Simulation summary

We ran r²SCAN+rVV10 on amorphous La44Ta25Si21Hf10 oxide (remark: a learned potential made the glass) and found that its average Born effective charge of Hf is 4.70 e, its average Born effective charge of La is 4.21 e, its average Born effective charge of O is -2.28 e, its average Born effective charge of Si is 3.28 e and its average Born effective charge of Ta is 5.29 e.

When amorphous Si0.55Y0.36Ca0.09O0.64N0.72 is calculated with r²SCAN+rVV10 (remark: a learned potential made the glass), the average Born effective charge of Ca is 2.46 e, the average Born effective charge of N is -2.52 e, the average Born effective charge of O is -2.18 e, the average Born effective charge of Si is 3.08 e and the average Born effective charge of Y is 3.62 e.

We ran r²SCAN+rVV10 on amorphous SiO2-TiO2 (molar ratio 79:21) (remark: a learned potential made the glass; the cells have voids) and found that its average Born effective charge of O is -1.75 e, its average Born effective charge of Si is 3.43 e and its average Born effective charge of Ti is 3.80 e.

When amorphous SnO2–In2O3–Ga2O3–ZnO (68.7 mol% SnO2, 12 mol% In2O3, 8.4 mol% Ga2O3, 10.8 mol% ZnO) is calculated with r²SCAN+rVV10 (remark: a learned potential made the glass), the average Born effective charge of Ga is 3.10 e, the average Born effective charge of In is 3.39 e, the average Born effective charge of O is -2.09 e, the average Born effective charge of Sn is 4.09 e and the average Born effective charge of Zn is 2.20 e.

When amorphous La2O3-Lu2O3 (molar ratio 77:23) is calculated with r²SCAN+rVV10 (remark: a learned potential made the glass), the average Born effective charge of La is 4.05 e, the average Born effective charge of Lu is 3.51 e and the average Born effective charge of O is -2.61 e.

When amorphous SiO2–Al2O3–P2O5 (57.1 mol% SiO2, 21.4 mol% Al2O3, 21.4 mol% P2O5) is calculated with r²SCAN+rVV10 (remark: a learned potential made the glass), the average Born effective charge of Al is 2.79 e, the average Born effective charge of O is -1.59 e, the average Born effective charge of P is 3.53 e and the average Born effective charge of Si is 3.26 e.

When amorphous TiO2–HfO2–La2O3 (55.6 mol% TiO2, 33.3 mol% HfO2, 11.1 mol% La2O3) is calculated with r²SCAN+rVV10 (remark: a learned potential made the glass), the average Born effective charge of Hf is 5.21 e, the average Born effective charge of La is 4.43 e, the average Born effective charge of O is -2.57 e and the average Born effective charge of Ti is 4.89 e.

We ran r²SCAN+rVV10 on amorphous Nb2O5–BaO–SiO2 (36.1 mol% Nb2O5, 36.7 mol% BaO, 27.2 mol% SiO2) (remark: a learned potential made the glass) and found that its average Born effective charge of Ba is 2.87 e, its average Born effective charge of Nb is 5.21 e, its average Born effective charge of O is -2.13 e and its average Born effective charge of Si is 3.55 e.

We ran r²SCAN+rVV10 on amorphous SnO2–Ga2O3–ZnO (51.9 mol% SnO2, 23.5 mol% Ga2O3, 24.7 mol% ZnO) (remark: a learned potential made the glass) and found that its average Born effective charge of Ga is 3.00 e, its average Born effective charge of O is -2.04 e, its average Born effective charge of Sn is 4.03 e and its average Born effective charge of Zn is 2.21 e.

When amorphous La2O3–Al2O3–TiO2 (45.7 mol% La2O3, 26.7 mol% Al2O3, 27.6 mol% TiO2) is calculated with r²SCAN+rVV10 (remark: a learned potential made the glass), the average Born effective charge of Al is 2.72 e, the average Born effective charge of La is 4.07 e, the average Born effective charge of O is -2.32 e and the average Born effective charge of Ti is 4.02 e.

We ran r²SCAN+rVV10 on amorphous In2O3–SnO2–ZnO–Ga2O3 (31.9 mol% In2O3, 33.3 mol% SnO2, 27.8 mol% ZnO, 6.9 mol% Ga2O3) (remark: a learned potential made the glass) and found that its average Born effective charge of Ga is 2.96 e, its average Born effective charge of In is 3.26 e, its average Born effective charge of O is -2.10 e, its average Born effective charge of Sn is 4.00 e and its average Born effective charge of Zn is 2.12 e.

We ran r²SCAN+rVV10 on amorphous Ga2O3–SnO2–ZnO (24.2 mol% Ga2O3, 42.2 mol% SnO2, 33.5 mol% ZnO) (remark: a learned potential made the glass) and found that its average Born effective charge of Ga is 3.05 e, its average Born effective charge of O is -2.05 e, its average Born effective charge of Sn is 4.02 e and its average Born effective charge of Zn is 2.19 e.

When amorphous ZnO–SnO2–HfO2 (80 mol% ZnO, 12 mol% SnO2, 8 mol% HfO2) is calculated with r²SCAN+rVV10 (remark: a learned potential made the glass), the average Born effective charge of Hf is 4.80 e, the average Born effective charge of O is -2.13 e, the average Born effective charge of Sn is 3.92 e and the average Born effective charge of Zn is 2.12 e.

When amorphous B25C48H27 (ρ = 2.213 g/cm³) is calculated with r²SCAN+rVV10 (remark: a learned potential made the glass; the glass is under strong stress), the average Born effective charge of B is 1.13 e, the average Born effective charge of C is -0.58 e and the average Born effective charge of H is -0.02 e.

When amorphous Si73La27 oxide is calculated with r²SCAN+rVV10 (remark: a learned potential made the glass), the average Born effective charge of La is 3.91 e, the average Born effective charge of O is -1.85 e and the average Born effective charge of Si is 3.27 e.

When amorphous ZnO–SnO2–Al2O3 (63.2 mol% ZnO, 33.2 mol% SnO2, 3.6 mol% Al2O3) is calculated with r²SCAN+rVV10 (remark: a learned potential made the glass), the average Born effective charge of Al is 2.80 e, the average Born effective charge of O is -2.04 e, the average Born effective charge of Sn is 3.93 e and the average Born effective charge of Zn is 2.16 e.

We ran r²SCAN+rVV10 on amorphous Si0.7Sr0.3O1.28N0.28 (remark: a learned potential made the glass) and found that its average Born effective charge of N is -2.09 e, its average Born effective charge of O is -1.81 e, its average Born effective charge of Si is 3.08 e and its average Born effective charge of Sr is 2.44 e.

When amorphous Hf77Ti13Si10 oxide is calculated with r²SCAN+rVV10 (remark: a learned potential made the glass), the average Born effective charge of Hf is 5.04 e, the average Born effective charge of O is -2.43 e, the average Born effective charge of Si is 3.61 e and the average Born effective charge of Ti is 4.63 e.

When amorphous SnO2–In2O3–ZrO2 (53.2 mol% SnO2, 15.6 mol% In2O3, 31.2 mol% ZrO2) is calculated with r²SCAN+rVV10 (remark: a learned potential made the glass), the average Born effective charge of In is 3.39 e, the average Born effective charge of O is -2.23 e, the average Born effective charge of Sn is 4.14 e and the average Born effective charge of Zr is 4.93 e.

When amorphous Si81La14Al5 oxynitride with 19% N is calculated with r²SCAN+rVV10 (remark: a learned potential made the glass), the average Born effective charge of Al is 2.75 e, the average Born effective charge of La is 3.90 e, the average Born effective charge of N is -2.16 e, the average Born effective charge of O is -1.85 e and the average Born effective charge of Si is 3.24 e.

We ran r²SCAN+rVV10 on amorphous HfO2–Al2O3–SrO (61 mol% HfO2, 13 mol% Al2O3, 26 mol% SrO) (remark: a learned potential made the glass) and found that its average Born effective charge of Al is 2.78 e, its average Born effective charge of Hf is 4.61 e, its average Born effective charge of O is -2.26 e and its average Born effective charge of Sr is 2.58 e.

We ran r²SCAN+rVV10 on amorphous Al2O3–HfO2–SiO2 (37.9 mol% Al2O3, 48.3 mol% HfO2, 13.8 mol% SiO2) (remark: a learned potential made the glass) and found that its average Born effective charge of Al is 2.94 e, its average Born effective charge of Hf is 4.66 e, its average Born effective charge of O is -2.08 e and its average Born effective charge of Si is 3.40 e.

When amorphous Hf0.84Lu0.16O0.77N0.77 is calculated with r²SCAN+rVV10 (remark: a learned potential made the glass), the average Born effective charge of Hf is 4.86 e, the average Born effective charge of Lu is 3.79 e, the average Born effective charge of N is -3.35 e and the average Born effective charge of O is -2.74 e.

When amorphous Si92Ca8 oxynitride with 76% N is calculated with r²SCAN+rVV10 (remark: a learned potential made the glass), the average Born effective charge of Ca is 2.46 e, the average Born effective charge of N is -2.36 e, the average Born effective charge of O is -2.01 e and the average Born effective charge of Si is 3.23 e.

When amorphous Ga20As44Se36 (at.%) is calculated with r²SCAN+rVV10 (remark: a learned potential made the glass), the average Born effective charge of As is 0.30 e, the average Born effective charge of Ga is 2.48 e and the average Born effective charge of Se is -1.76 e.

When amorphous Ta2O5–Al2O3–Y2O3 (71 mol% Ta2O5, 17 mol% Al2O3, 12 mol% Y2O3) is calculated with r²SCAN+rVV10 (remark: a learned potential made the glass), the average Born effective charge of Al is 3.16 e, the average Born effective charge of O is -2.34 e, the average Born effective charge of Ta is 5.85 e and the average Born effective charge of Y is 4.07 e.

We ran r²SCAN+rVV10 on amorphous Ge22Sb18Se60 (at.%) (remark: a learned potential made the glass) and found that its average Born effective charge of Ge is 2.37 e, its average Born effective charge of Sb is 2.75 e and its average Born effective charge of Se is -1.69 e.

We ran r²SCAN+rVV10 on amorphous Sn38Ga32In30 oxide (remark: a learned potential made the glass) and found that its average Born effective charge of Ga is 3.03 e, its average Born effective charge of In is 3.33 e, its average Born effective charge of O is -2.07 e and its average Born effective charge of Sn is 4.03 e.

We ran r²SCAN+rVV10 on amorphous Si0.79Ca0.21O1.35N0.3 (remark: a learned potential made the glass) and found that its average Born effective charge of Ca is 2.36 e, its average Born effective charge of N is -2.04 e, its average Born effective charge of O is -1.74 e and its average Born effective charge of Si is 3.11 e.

We ran r²SCAN+rVV10 on amorphous ZnO-SnO2 (molar ratio 57:43) (remark: a learned potential made the glass) and found that its average Born effective charge of O is -2.07 e, its average Born effective charge of Sn is 3.98 e and its average Born effective charge of Zn is 2.19 e.

When amorphous Ti51Al49 oxide is calculated with r²SCAN+rVV10 (remark: a learned potential made the glass), the average Born effective charge of Al is 3.17 e, the average Born effective charge of O is -2.24 e and the average Born effective charge of Ti is 4.68 e.

We ran r²SCAN+rVV10 on amorphous Si oxynitride with 83% N (remark: a learned potential made the glass) and found that its average Born effective charge of N is -2.38 e, its average Born effective charge of O is -2.02 e and its average Born effective charge of Si is 3.28 e.